First-principles data

| compound | case | theory | remark | result |
|---|---|---|---|---|
| hydroxylated m-HfO2(-111) (2.3 terminal OH and 2.3 μ-OH per nm²) | band of the O-H stretch of hydrogen-bonded OH bonded to two Hf (one mode per cell) at the reacting site before the step O-H* + RuCp2 → O-Ru(C5H5)* + CpH, cell area 1.3 nm² | r2SCAN+rVV10 | not checked against measurements | IR intensity per cell with the field normal to the surface 35 km/mol |
| α-cristobalite SiO2(101) with 4.9 single silanols per nm² | band of the bend of OH bonded to Hf and Si (one mode per cell) at the reacting site after the step O-HfCl3* + H2Se → O-HfCl2(SeH)* + HCl (earlier: HfCl4 binds at O-H and loses Cl as HCl), 1.6 nm² cell | r2SCAN+rVV10 | not checked against measurements; the product may have lower forms | IR intensity per cell with the field normal to the surface 110 km/mol |
| a-InGaZnO4 surface at a coverage of 6.9 OH/nm² | band of the O-H stretch of hydrogen-bonded OH bonded to Mo (one mode per cell) at the reacting site after the step O-MoO2Cl* + H2O → O-MoO2(OH)* + HCl (earlier: MoO2Cl2 binds at O-H and loses Cl as HCl), cell area 1.2 nm² | PBEsol | not checked against measurements; one small patch, and a learned potential made the glass; the product may have lower forms; rough, from few k-points | IR intensity per cell summed over both in-plane directions 4800 km/mol |
| uncovered (111) face of aluminum | band of the symmetric N-C stretch of CH3 bonded to N (one mode per cell) at the reacting site after the step SiMe3* → SiMe2* + Me* (earlier: SiMe3(NMe2) dissociates at its bond to NMe2), cell area 1.1 nm² | r2SCAN+rVV10 | not checked against measurements; the product may have lower forms | IR intensity per cell with the field normal to the surface 14 km/mol |
| Ge(100)-(2×1):H,OH (one of each per dimer, OH at the same end of every dimer in a row) | band of the torsion of OH bonded to Ge (the lower in wavenumber of 2 such; one mode per cell) at the reacting site after the step O-H* + SiMe3(NMe2) → O-SiMe3* + HNMe2, cell area 1.3 nm² | PBEsol | not checked against measurements; the product may have lower forms | IR intensity per cell with the field normal to the surface 1.9 km/mol |
| uncovered (0001) face of ruthenium | band of the antisymmetric deformation of CH3 bonded to N (mixed with the umbrella of CH3 bonded to N; the higher in wavenumber of 2 such; 16 modes per cell) at the reacting site after the step Ta(NMe2)5 → Ta(NMe2)4* + NMe2*, cell area 1.0 nm² | PBEsol | not checked against measurements; another conformer than in r2SCAN+rVV10; the product may have lower forms | IR intensity per cell with the field normal to the surface 11 km/mol |
| GaAs(110) surface with each top-layer Ga capped by one OH and each top-layer As by one H | band of the Mo-Cl stretch of Cl bonded to Mo (mixed with the skeletal bend at Mo bonded to Cl and three O; one mode per cell) at the reacting site after the step O-H* + MoO2Cl2 → O-MoO2Cl* + HCl, cell area 1.4 nm² | PBEsol | not checked against measurements; the product may have lower forms | IR intensity per cell with the field normal to the surface 32 km/mol |
| β-Si3N4(0001) with surface densities of 6.0 nm⁻² for NH2 and 6.0 nm⁻² for NH | band of the Si-N stretch of NH2 bonded to Hf and Si (4 modes per cell) at the reacting site before the step N-H* + N-HfCl3* → (N)2HfCl2* + HCl (earlier: HfCl4 binds at N-H and loses Cl as HCl), cell area 1.5 nm² | PBEsol | not checked against measurements; rough, from few k-points | IR intensity per cell summed over both in-plane directions 850 km/mol |
| AlN(10-10), with one NH2 on each top Al and one H on each top N | band of the antisymmetric N-H stretch of NH2 bonded to Hf (2 modes per cell) at the reacting site before the step N-H* + N-Hf(NH2)3* → (N)2Hf(NH2)2* + NH3 (earlier: HfCl4 binds at N-H and loses Cl as HCl, then NH3 replaces the grafted group's Cl with NH2, releasing HCl (three times)), 0.9 nm² cell | rev-vdW-DF2 | not checked against measurements | IR intensity per cell with the field normal to the surface 2.6 km/mol |
| otherwise H-covered Si0.75Ge0.25(001)-2×1 | band of the symmetric Si-H stretch of SiH3 bonded to Si (2 modes per cell) at the reacting site after the step Si2H6(g) → SiH3* + SiH3* (at the two atoms of one dimer (bare Si and bare Si)), 2.4 nm² cell | PBEsol | not checked against measurements; the product may have lower forms; rough, from few k-points | IR intensity per cell summed over both in-plane directions 70 km/mol |
| (110)-oriented silicon with hydrogen surface termination outside the reaction site | band of the antisymmetric deformation of GeH3 bonded to Ge (mixed with the antisymmetric deformation of GeH3 bonded to Si; 2 modes per cell) at the reacting site after the step Ge2H6(g) → GeH3* + GeH3* (at two bonded surface atoms (bare Si and bare Ge)), cell area 1.3 nm² | PBEsol | not checked against measurements; the product may have lower forms; rough, from few k-points | IR intensity per cell summed over both in-plane directions 200 km/mol |
| bare (10-10) facet of GaN | band of the rock of CH3 bonded to N (mixed with the antisymmetric deformation of CH3 bonded to N; the highest in wavenumber of 3 such; 4 modes per cell) at the reacting site after the step Hf(NMe2)4 → Hf(NMe2)3* + NMe2*, cell area 1.0 nm² | rev-vdW-DF2 | not checked against measurements; the product may have lower forms | IR intensity per cell with the field normal to the surface 24 km/mol |
| uncovered (111) face of rhodium | band of the in-plane vibration of H bonded to three Rh (the lower in wavenumber of 2 such; one mode per cell) at the reacting site after the step N2H4 → NHNH2* + H* (N2H4 dissociates at a bond to H), cell area 1.0 nm² | PBEsol | not checked against measurements; the product may have lower forms | IR intensity per cell with the field normal to the surface 0.0 km/mol |
| uncovered (110) face of molybdenum | band of the rock of CH3 bonded to C (mixed with the wag of CH2 bonded to C and Zn; the 2nd highest in wavenumber of 5 such; one mode per cell) at the reacting site after the step ZnEt2 → ZnEt* + Et*, cell area 1.1 nm² | rev-vdW-DF2 | not checked against measurements; the product may have lower forms | IR intensity per cell with the field normal to the surface 29 km/mol |
| hydroxylated MgO(111) with 13.1 bridging OH groups per nm² | band of the antisymmetric Mg-O stretch of O bonded to Hf and three Mg (one mode per cell) at the reacting site after the step O-H* + Hf(NMe2)4 → O-Hf(NMe2)3* + HNMe2, cell area 0.9 nm² | r2SCAN+rVV10 | not checked against measurements; the product may have lower forms; less sure, as it couples to atoms that were held | IR intensity per cell with the field normal to the surface 16 km/mol |
| (110) face of zinc-blende ZnS covered with one H2S per outermost zinc atom, with one in three molecules dissociated into SH and H | band of the antisymmetric S-H stretch of hydrogen-bonded SH2 bonded to Zn (one mode per cell) at the reacting site after the step S-H* + MoO2Cl2 → S-MoO2Cl* + HCl, cell area 1.2 nm² | PBEsol | not checked against measurements; the product may have lower forms | IR intensity per cell with the field normal to the surface 33 km/mol |